DFT results

crystal  space group  functional  density of states within about 0.2 eV of the Fermi energy [states/eV per atom]
C2SiTa  P3m1  LDA  0.225